Relaxed structures from a DFT study of interstitial H near the interface of amorphous SiO2 on β-Ga2O3(-201)

They can include metastable forms and reference structures, such as a clean host or a free molecule. Learned potentials proposed many of the starting structures, and made any amorphous part.

A periodic cell (Ga60HO156Si33, charge +1), relaxed in r2SCAN:
250
Lattice="10.5862 0 0 0.3246 10.5813 0 0 0 27.0751" pbc="T T T"
Ga 4.081 6.832 0.291
Ga 7.977 0.6 0.355
Ga 10.246 2.888 0.627
Ga 1.746 4.763 0.673
O 9.755 1.11 0.868
O 3.495 5.169 0.861
O 5.799 7.175 0.913
O 8.027 9.401 0.882
O 1.397 3.04 1.143
O 8.964 6.567 1.052
O 2.057 0.344 1.224
Ga 6.354 8.845 1.29
O 10.738 8.906 1.265
O 6.932 1.639 1.417
O 3.009 8.002 1.371
O 4.097 2.387 1.469
O 6.277 4.494 1.464
O 5.115 10.112 1.52
O 9.051 3.872 1.554
O 0.822 5.974 1.68
Ga 4.541 4.093 2.216
Ga 9.018 8.428 2.219
Ga 0.111 0.069 2.303
Ga 5.293 1.222 2.321
Ga 7.424 3.248 2.285
Ga 6.562 6.117 2.345
Ga 2.455 2.085 2.401
Ga 1.473 7.537 2.42
Ga 3.488 9.617 2.39
Ga 9.689 5.444 2.514
O 7.183 8.014 2.985
O 0.768 1.508 3.334
O 1.677 9.31 3.336
O 9.466 10.019 3.306
O 2.981 3.655 3.415
O 5.068 5.677 3.41
O 10.053 7.276 3.399
O 3.471 0.741 3.456
O 5.777 2.879 3.451
O 7.956 5.338 3.453
O 6.323 0.122 3.639
O 8.526 2.311 3.648
O 10.71 4.385 3.746
O 4.474 8.535 3.669
O 2.295 6.519 3.796
Ga 7.988 0.66 4.135
Ga 10.226 2.684 4.216
Ga 1.851 4.79 4.245
Ga 6.114 9.066 4.219
Ga 4.019 6.863 4.276
H 8.617 8.931 5.071
Ga 10.106 7.16 5.235
Ga 1.553 9.433 5.234
Ga 3.418 0.943 5.298
Ga 5.592 3.083 5.257
Ga 7.771 5.226 5.293
O 3.234 9.84 5.849
O 5.105 1.403 5.866
O 7.287 3.547 5.859
O 9.47 5.614 5.913
O 1.086 7.765 5.877
O 8.846 8.469 5.891
O 0.069 0.039 6.04
O 7.909 0.673 6.034
O 6.594 6.418 6.042
O 2.267 2.149 6.077
O 10.095 2.799 6.088
O 4.438 4.253 6.078
O 1.683 4.909 6.11
O 3.864 7.027 6.12
O 6.072 9.147 6.059
Ga 6.111 0.358 7.103
Ga 0.731 1.567 7.098
Ga 8.307 2.479 7.082
Ga 2.91 3.658 7.133
Ga 10.527 4.523 7.138
Ga 5.053 5.77 7.108
Ga 2.111 6.648 7.119
Ga 4.219 8.801 7.133
Ga 9.436 10.129 7.138
Ga 7.12 7.901 7.177
O 7.659 9.642 8.047
O 9.506 1.236 8.112
O 3.289 5.399 8.133
O 0.547 6.074 8.133
O 5.431 7.547 8.112
O 2.693 8.193 8.129
O 4.886 10.342 8.106
O 6.793 1.863 8.156
O 1.119 3.302 8.17
O 8.96 3.95 8.182
O 8.277 6.82 8.247
O 10.43 8.932 8.22
O 1.73 0.477 8.319
O 6.118 4.712 8.311
O 3.945 2.595 8.372
Ga 9.958 7.272 8.847
Ga 7.787 5.159 8.916
Ga 1.525 9.39 8.872
Ga 3.407 0.93 8.988
Ga 5.617 3.057 8.975
Ga 7.436 9.815 9.949
Ga 9.349 1.353 9.974
Ga 3.132 5.522 9.998
Ga 5.261 7.669 9.993
Ga 0.965 3.423 10.058
O 7.005 8.079 10.366
O 9.168 10.234 10.364
O 4.833 5.955 10.465
O 0.433 1.762 10.577
O 2.65 3.867 10.614
O 2.018 6.773 10.749
O 9.821 7.308 10.686
O 4.172 8.93 10.675
O 1.311 9.424 10.695
O 5.98 0.372 10.79
O 3.158 1.14 10.794
O 5.636 3.24 10.824
O 7.676 5.211 10.78
O 10.361 4.574 10.933
O 8.32 2.291 11.283
Ga 7.977 7.044 11.612
Ga 10.218 9.177 11.611
Ga 0.497 6.179 11.704
Ga 5.745 4.919 11.821
Ga 2.684 8.37 11.75
Ga 1.488 0.704 11.916
Ga 6.433 1.836 11.968
Ga 3.55 2.805 12.031
Ga 8.773 4.141 12.001
Ga 4.659 10.457 11.958
O 8.632 8.668 12.443
O 10.371 0.174 12.637
O 6.368 6.493 12.61
O 2.935 10.004 12.695
O 4.772 1.588 12.784
O 4.202 4.425 12.845
O 0.699 7.869 12.825
O 1.931 2.309 12.934
O 8.979 5.961 12.948
Ga 9.127 1.409 13.002
O 1.435 5.155 13.01
O 3.657 7.278 12.98
O 6.983 3.715 13.163
O 5.702 9.376 13.162
O 7.47 0.748 13.344
O 9.695 3.11 13.363
Ga 3.102 5.694 13.622
Ga 7.475 9.517 13.552
Ga 5.382 7.644 13.712
Ga 0.855 3.546 13.754
Si 8.42 6.586 14.429
Si 0.565 7.901 14.464
O 7.382 7.856 14.523
Si 6.984 3.885 14.828
O 0.876 9.401 14.935
O 1.669 6.87 15.049
O 9.78 7.249 15.044
O 7.798 5.267 15.165
O 4.811 7.246 15.386
O 7.652 2.56 15.498
O 5.494 3.99 15.49
O 0.737 4.207 15.456
O 9.256 0.421 15.576
O 3.142 5.167 15.645
Si 1.504 5.513 15.959
Si 0.483 10.464 16.083
O 1.136 1.171 16.274
Si 8.096 1.278 16.373
O 3.226 2.801 16.406
Si 4.176 4.101 16.404
Si 4.834 8.046 16.749
O 3.887 9.388 16.822
O 6.851 0.356 16.859
O 6.363 8.492 17.125
Si 2.105 2.027 17.285
O 0.948 5.967 17.375
O 0.492 9.582 17.425
O 8.898 1.731 17.689
O 4.471 4.581 17.927
O 4.225 7.15 17.975
Si 6.739 9.806 17.981
O 3.003 1.074 18.204
O 8.078 4.155 18.16
O 1.282 2.98 18.312
Si 3.795 10.129 18.276
O 9.125 6.441 18.684
Si 8.432 2.739 18.846
Si 4.852 5.922 18.801
O 6.454 6.142 18.793
Si 10.746 6.294 18.757
O 5.352 10.151 18.805
Si 0.98 9.233 18.932
O 7.986 9.545 18.992
Si 7.881 5.478 19.081
O 2.572 9.459 19.13
O 0.727 7.687 19.294
O 7.058 2.205 19.532
Si 0.605 3.465 19.717
O 0.523 5.079 19.741
O 9.698 2.846 19.841
O 10.538 10.126 19.829
Si 8.988 9.815 20.249
O 4.281 5.915 20.316
O 7.881 4.988 20.623
Si 6.919 1.571 21.029
O 1.397 3.063 21.045
O 8.077 0.463 21.097
O 5.46 0.912 21.252
O 9.084 8.572 21.289
O 3.286 10.312 21.721
Si 4.37 5.609 21.925
Si 7.28 4.369 22.001
O 7.305 2.75 22.061
Si 4.123 0.833 22.158
O 3.525 2.313 22.215
O 5.717 4.746 22.151
Si 2.317 3.357 22.337
O 3.009 4.816 22.332
O 0.863 8.814 22.532
Si 9.801 8.677 22.746
Si 2.142 9.801 22.816
O 4.492 6.895 22.914
O 8.247 4.938 23.156
O 1.167 0.603 23.318
O 9.257 10.029 23.483
O 9.293 7.372 23.566
O 4.573 0.491 23.674
O 1.434 3.125 23.709
O 3.044 9.205 24.017
Si 8.246 6.24 24.114
O 6.708 6.652 24.251
Si 0.893 1.754 24.39
Si 5.192 7.178 24.381
Si 4.385 9.902 24.643
O 9.899 1.629 24.747
O 5.488 8.753 24.71
Si 8.972 0.266 24.872
O 7.651 0.74 25.646
O 8.7 5.822 25.596
O 4.253 6.639 25.573
O 1.629 1.468 25.829
O 9.898 9.722 25.905
O 4.055 10.515 26.111
O 0.225 7.248 26.307
O 1.782 9.403 26.329
Si 2.235 0.202 26.658
O 10.695 4.641 26.7
Si 9.776 6.056 26.747
Si 0.351 8.804 26.68

A periodic cell (Ga60HO156Si33, charge -1), relaxed in r2SCAN:
250
Lattice="10.5862 0 0 0.3246 10.5813 0 0 0 27.0751" pbc="T T T"
Ga 4.018 6.838 0.238
Ga 7.997 0.649 0.367
Ga 10.286 2.873 0.666
Ga 1.776 4.741 0.712
O 5.753 7.17 0.659
O 8.061 9.447 0.74
O 9.808 1.094 0.817
O 3.524 5.143 0.8
O 9.034 6.494 0.987
O 1.449 3.004 1.129
Ga 6.379 8.818 1.124
O 2.093 0.321 1.228
O 10.755 8.88 1.228
O 6.96 1.668 1.438
O 6.307 4.462 1.415
O 3.022 7.99 1.4
O 4.142 2.362 1.498
O 5.154 10.095 1.496
O 9.092 3.846 1.58
O 0.86 5.961 1.708
Ga 4.58 4.086 2.217
Ga 6.582 6.13 2.176
Ga 9.013 8.434 2.154
Ga 0.148 0.055 2.291
Ga 5.347 1.179 2.356
Ga 2.497 2.073 2.422
Ga 7.455 3.272 2.357
Ga 3.582 9.576 2.44
Ga 9.694 5.46 2.538
Ga 1.479 7.535 2.464
O 7.248 7.867 2.517
O 9.493 10.024 3.218
O 0.79 1.507 3.32
O 5.098 5.711 3.311
O 1.709 9.309 3.338
O 2.99 3.678 3.4
O 7.939 5.258 3.424
O 10.035 7.287 3.403
O 3.499 0.727 3.474
O 5.792 2.892 3.474
O 6.347 0.066 3.654
O 8.54 2.25 3.674
O 0.144 4.368 3.737
O 4.604 8.542 3.707
O 2.351 6.532 3.81
Ga 8.019 0.57 4.174
Ga 10.232 2.672 4.211
Ga 1.855 4.817 4.241
Ga 4.09 6.874 4.27
Ga 6.297 8.965 4.334
H 7.446 8.032 4.676
Ga 1.546 9.431 5.239
Ga 3.432 0.929 5.319
Ga 5.596 3.087 5.284
Ga 7.757 5.242 5.272
Ga 9.928 7.337 5.28
O 5.092 1.429 5.918
O 7.285 3.562 5.876
O 9.453 5.656 5.878
O 1.036 7.774 5.851
O 3.206 9.853 5.885
O 0.064 0.049 6.037
O 7.9 0.703 6.066
O 2.269 2.146 6.091
O 10.099 2.816 6.086
O 4.436 4.265 6.095
O 1.678 4.918 6.108
O 6.589 6.365 6.139
O 3.862 7.029 6.12
O 8.854 8.475 6.236
O 5.945 9.24 6.224
Ga 0.711 1.571 7.088
Ga 8.295 2.46 7.067
Ga 2.895 3.678 7.121
Ga 10.499 4.563 7.102
Ga 5.045 5.793 7.144
Ga 2.089 6.684 7.075
Ga 7.19 7.946 7.125
Ga 9.414 10.068 7.106
Ga 6.076 0.354 7.17
Ga 4.249 8.83 7.158
O 9.5 1.237 8.106
O 3.265 5.424 8.135
O 0.528 6.105 8.123
O 5.434 7.546 8.147
O 2.693 8.208 8.132
O 7.622 9.71 8.146
O 6.782 1.883 8.199
O 1.1 3.329 8.168
O 8.949 3.955 8.177
O 4.838 10.386 8.219
O 1.689 0.521 8.369
O 3.904 2.646 8.417
O 6.076 4.719 8.379
O 8.22 6.841 8.371
O 10.434 9.007 8.357
Ga 9.93 7.311 8.816
Ga 7.768 5.153 8.91
Ga 1.549 9.408 8.899
Ga 3.361 0.983 9.017
Ga 5.595 3.058 8.995
Ga 9.339 1.364 9.938
Ga 0.949 3.437 10.036
Ga 3.119 5.543 9.98
Ga 5.258 7.697 9.988
Ga 7.408 9.855 9.988
O 4.801 5.995 10.513
O 6.968 8.135 10.481
O 9.128 10.293 10.478
O 0.394 1.798 10.623
O 2.615 3.906 10.646
O 9.82 7.329 10.695
O 4.177 8.942 10.729
O 1.333 9.459 10.74
O 3.133 1.176 10.836
O 7.649 5.205 10.801
O 2.027 6.794 10.776
O 5.963 0.394 10.876
O 5.587 3.243 10.86
O 10.354 4.592 10.936
O 8.304 2.314 11.277
Ga 7.989 7.048 11.609
Ga 10.221 9.189 11.616
Ga 0.493 6.197 11.684
Ga 5.735 4.938 11.807
Ga 2.688 8.392 11.778
Ga 1.486 0.71 11.935
Ga 6.406 1.869 12.027
Ga 3.54 2.812 12.029
Ga 8.773 4.15 11.984
Ga 4.661 10.47 11.995
O 8.671 8.645 12.509
O 10.384 0.176 12.685
O 6.379 6.472 12.661
O 2.94 10.022 12.741
O 4.747 1.605 12.842
O 0.705 7.864 12.841
Ga 9.12 1.421 12.906
O 4.202 4.428 12.865
O 1.926 2.322 12.964
O 1.405 5.178 13.032
O 8.969 5.952 12.958
O 3.648 7.3 13.026
O 6.964 3.68 13.187
O 5.698 9.39 13.226
O 7.484 0.76 13.374
O 9.673 3.116 13.361
Ga 3.09 5.693 13.583
Ga 7.483 9.524 13.55
Ga 0.829 3.554 13.742
Ga 5.389 7.642 13.723
Si 8.399 6.579 14.425
Si 0.548 7.882 14.469
O 7.378 7.858 14.554
Si 6.976 3.869 14.835
O 0.86 9.382 14.949
O 1.66 6.875 15.086
O 9.771 7.218 15.057
O 7.78 5.258 15.174
O 4.82 7.228 15.404
O 7.652 2.559 15.539
O 5.487 3.96 15.511
O 0.723 4.198 15.463
O 9.227 0.368 15.631
O 3.13 5.15 15.652
Si 1.497 5.501 15.956
Si 0.463 10.434 16.096
O 1.108 1.147 16.303
Si 8.08 1.261 16.387
O 3.208 2.779 16.425
Si 4.157 4.082 16.398
Si 4.832 8.036 16.753
O 3.888 9.383 16.832
O 6.816 0.363 16.881
O 6.355 8.485 17.152
Si 2.083 2.009 17.297
O 0.959 5.936 17.393
O 0.5 9.539 17.434
O 8.877 1.697 17.719
O 4.455 4.562 17.925
O 4.215 7.144 17.98
Si 6.726 9.804 17.994
O 8.087 4.14 18.145
O 2.976 1.054 18.225
O 1.264 2.962 18.331
Si 3.788 10.115 18.288
O 9.12 6.432 18.668
Si 4.845 5.903 18.782
O 6.448 6.122 18.762
Si 10.741 6.275 18.756
O 5.341 10.146 18.826
Si 8.416 2.728 18.852
Si 0.984 9.203 18.938
O 7.982 9.543 18.996
Si 7.877 5.466 19.056
O 2.575 9.424 19.141
O 0.721 7.661 19.313
O 7.031 2.225 19.543
Si 0.585 3.45 19.732
O 0.495 5.063 19.754
O 10.549 10.112 19.825
O 9.677 2.835 19.855
Si 8.995 9.816 20.243
O 4.282 5.894 20.297
O 7.869 4.977 20.596
Si 6.926 1.571 21.036
O 8.105 0.486 21.068
O 1.374 3.057 21.063
O 5.487 0.878 21.272
O 9.076 8.581 21.287
O 3.298 10.287 21.701
Si 4.377 5.594 21.903
Si 7.282 4.366 21.984
Si 4.124 0.815 22.147
O 3.541 2.304 22.139
O 7.321 2.747 22.066
O 5.712 4.712 22.123
Si 2.333 3.34 22.33
O 3.016 4.804 22.311
O 0.85 8.816 22.53
Si 9.782 8.701 22.755
Si 2.145 9.79 22.805
O 4.527 6.889 22.86
O 8.247 4.967 23.115
O 1.199 0.611 23.279
O 9.252 10.072 23.453
O 9.236 7.407 23.565
O 4.537 0.506 23.676
O 1.501 3.106 23.722
O 3.048 9.188 23.995
Si 8.233 6.235 24.122
O 6.679 6.582 24.308
Si 0.952 1.731 24.399
Si 5.17 7.161 24.364
O 5.511 8.741 24.619
Si 4.392 9.879 24.629
O 9.959 1.632 24.73
Si 9.019 0.277 24.871
O 8.773 5.764 25.546
O 4.133 6.677 25.484
O 7.712 0.779 25.634
O 1.706 1.411 25.806
O 9.986 9.693 25.815
O 4.098 10.453 26.11
O 0.271 7.218 26.257
O 1.835 9.36 26.331
Si 2.282 0.154 26.683
O 0.173 4.605 26.687
Si 9.843 6.008 26.715
Si 0.389 8.771 26.659

A periodic cell (Ga60HO156Si33, charge +1), relaxed in r2SCAN:
250
Lattice="10.5862 0 0 0.3246 10.5813 0 0 0 27.0751" pbc="T T T"
Ga 7.993 0.601 0.332
Ga 4.068 6.86 0.251
Ga 10.244 2.919 0.637
Ga 1.758 4.775 0.653
O 9.765 1.137 0.835
O 3.509 5.181 0.813
O 5.812 7.207 0.818
O 8.047 9.407 0.863
O 8.978 6.565 1.015
O 1.405 3.056 1.129
O 2.059 0.35 1.212
O 10.761 8.902 1.244
Ga 6.37 8.865 1.279
O 6.925 1.625 1.384
O 6.297 4.456 1.42
O 3.033 8.015 1.364
O 4.099 2.389 1.458
O 5.123 10.124 1.507
O 9.053 3.884 1.6
O 0.851 5.995 1.671
Ga 4.547 4.098 2.183
Ga 6.541 6.12 2.196
Ga 9.031 8.465 2.23
Ga 0.145 0.097 2.261
Ga 5.298 1.22 2.319
Ga 7.425 3.199 2.275
Ga 2.461 2.106 2.398
Ga 1.482 7.567 2.408
Ga 3.513 9.625 2.397
Ga 9.73 5.487 2.494
O 7.182 8.021 2.938
O 9.525 10.047 3.249
O 0.78 1.533 3.318
O 5.07 5.708 3.312
O 1.705 9.325 3.318
O 5.783 2.885 3.425
O 2.995 3.681 3.402
O 7.946 5.436 3.358
O 10.036 7.296 3.395
O 3.487 0.758 3.451
O 6.355 0.121 3.635
O 8.525 2.268 3.638
O 0.136 4.393 3.715
O 4.52 8.556 3.666
O 2.311 6.551 3.783
H 7.832 6.005 4.128
Ga 8.037 0.593 4.15
Ga 10.211 2.704 4.188
Ga 1.851 4.825 4.206
Ga 4.044 6.878 4.229
Ga 6.182 9.06 4.227
Ga 5.616 3.097 5.226
Ga 1.55 9.424 5.211
Ga 3.43 0.943 5.294
Ga 9.944 7.316 5.258
O 7.32 3.429 5.847
O 9.546 5.617 5.838
O 1.032 7.771 5.845
O 3.22 9.848 5.84
O 5.112 1.42 5.866
O 0.062 0.025 6.032
O 7.911 0.658 6.046
O 8.728 8.473 6
O 2.28 2.142 6.099
O 10.116 2.796 6.074
O 4.484 4.263 6.085
O 1.732 4.907 6.086
O 6.644 6.364 6.101
O 3.871 7.033 6.086
O 6.015 9.147 6.064
Ga 7.889 5.068 6.346
Ga 9.409 9.99 7.024
Ga 6.087 0.356 7.12
Ga 0.719 1.549 7.089
Ga 8.313 2.334 7.057
Ga 2.949 3.657 7.104
Ga 10.625 4.534 7.066
Ga 5.023 5.815 7.125
Ga 2.096 6.681 7.072
Ga 7.182 7.956 7.122
Ga 4.231 8.811 7.108
O 8.801 4.131 7.927
O 9.512 1.25 8.124
O 3.293 5.411 8.117
O 0.564 6.075 8.121
O 5.442 7.555 8.105
O 2.69 8.201 8.098
O 7.616 9.663 8.079
O 4.857 10.356 8.107
O 6.792 1.845 8.191
O 1.083 3.312 8.176
O 1.712 0.485 8.333
O 6.151 4.712 8.297
O 8.265 6.776 8.27
O 10.417 8.936 8.255
O 3.941 2.614 8.386
Ga 9.961 7.259 8.841
Ga 1.522 9.387 8.864
Ga 3.389 0.943 8.986
Ga 5.623 3.051 8.975
Ga 7.749 5.192 9.08
Ga 9.362 1.312 9.983
Ga 3.137 5.516 9.983
Ga 5.269 7.663 9.978
Ga 7.432 9.799 9.957
Ga 0.964 3.413 10.064
O 7.013 8.054 10.39
O 9.161 10.213 10.397
O 4.846 5.94 10.457
O 0.437 1.753 10.595
O 2.646 3.867 10.616
O 2.019 6.758 10.744
O 9.81 7.285 10.691
O 4.184 8.917 10.678
O 1.318 9.408 10.695
O 5.981 0.353 10.811
O 3.161 1.139 10.797
O 5.646 3.241 10.827
O 10.327 4.556 10.92
O 7.66 5.189 10.878
O 8.328 2.275 11.296
Ga 10.226 9.156 11.618
Ga 0.495 6.161 11.691
Ga 7.972 7.056 11.674
Ga 2.689 8.361 11.739
Ga 1.496 0.692 11.922
Ga 5.729 4.914 11.851
Ga 6.44 1.822 11.968
Ga 3.55 2.794 12.032
Ga 4.669 10.448 11.96
Ga 8.775 4.117 12.07
O 8.645 8.662 12.479
O 10.383 0.155 12.644
O 6.354 6.489 12.639
O 2.945 9.992 12.693
O 4.779 1.586 12.786
O 0.695 7.85 12.825
O 1.94 2.294 12.944
O 4.189 4.416 12.856
Ga 9.132 1.38 13.008
O 1.421 5.133 13
O 8.976 5.95 12.985
O 3.648 7.268 12.974
O 6.993 3.712 13.187
O 5.705 9.371 13.179
O 7.471 0.739 13.36
O 9.706 3.078 13.392
Ga 3.081 5.691 13.622
Ga 7.476 9.509 13.582
Ga 5.362 7.645 13.719
Ga 0.866 3.525 13.77
Si 8.424 6.578 14.468
O 7.387 7.847 14.548
Si 0.567 7.887 14.464
Si 6.989 3.876 14.852
O 0.884 9.385 14.932
O 1.676 6.848 15.034
O 9.79 7.24 15.07
O 7.801 5.258 15.2
O 4.796 7.242 15.388
O 7.658 2.549 15.513
O 5.494 3.975 15.499
O 0.738 4.198 15.464
O 9.256 0.4 15.576
O 3.142 5.151 15.647
Si 1.508 5.503 15.963
Si 0.486 10.447 16.082
O 1.132 1.159 16.273
Si 8.099 1.259 16.376
O 3.223 2.781 16.402
Si 4.171 4.082 16.406
Si 4.824 8.039 16.752
O 3.879 9.383 16.826
O 6.848 0.34 16.852
O 6.353 8.482 17.129
Si 2.099 2.016 17.285
O 0.953 5.974 17.373
O 0.499 9.561 17.42
O 8.901 1.705 17.695
O 4.46 4.562 17.928
O 4.213 7.136 17.969
Si 6.734 9.797 17.98
O 8.087 4.139 18.143
O 2.99 1.064 18.212
O 1.276 2.976 18.305
Si 3.79 10.122 18.282
O 9.118 6.434 18.662
Si 8.433 2.727 18.841
Si 4.847 5.907 18.79
O 6.449 6.124 18.76
Si 10.738 6.291 18.751
O 5.349 10.148 18.804
Si 0.98 9.223 18.932
O 7.984 9.539 18.987
Si 7.878 5.466 19.058
O 2.571 9.443 19.134
O 0.716 7.68 19.3
O 7.054 2.202 19.523
Si 0.6 3.46 19.712
O 0.51 5.073 19.731
O 9.695 2.837 19.839
O 10.539 10.127 19.816
Si 8.989 9.814 20.24
O 4.284 5.906 20.304
O 7.87 4.981 20.6
Si 6.921 1.569 21.021
O 1.395 3.067 21.039
O 8.083 0.465 21.085
O 5.467 0.903 21.247
O 9.089 8.57 21.276
O 3.295 10.314 21.706
Si 4.372 5.61 21.913
Si 7.277 4.367 21.984
Si 4.125 0.84 22.146
O 7.306 2.749 22.05
O 5.715 4.742 22.143
O 3.534 2.323 22.18
Si 2.323 3.36 22.325
O 3.009 4.823 22.324
O 0.873 8.813 22.514
Si 9.811 8.677 22.731
Si 2.15 9.803 22.8
O 4.5 6.907 22.883
O 8.251 4.944 23.128
O 1.173 0.606 23.294
O 9.299 7.373 23.548
O 9.27 10.03 23.465
O 4.56 0.518 23.67
O 1.45 3.124 23.701
O 3.051 9.212 24.003
Si 8.247 6.243 24.089
O 6.709 6.655 24.23
Si 0.906 1.751 24.377
Si 5.196 7.195 24.351
Si 4.391 9.912 24.629
O 9.911 1.631 24.727
O 5.504 8.769 24.667
Si 8.987 0.267 24.854
O 4.24 6.668 25.534
O 7.662 0.738 25.623
O 8.705 5.814 25.566
O 1.647 1.459 25.809
O 9.918 9.727 25.888
O 4.069 10.505 26.106
O 0.236 7.245 26.273
O 1.8 9.396 26.316
Si 2.246 0.197 26.648
O 10.689 4.645 26.7
Si 9.777 6.064 26.716
Si 0.366 8.799 26.661
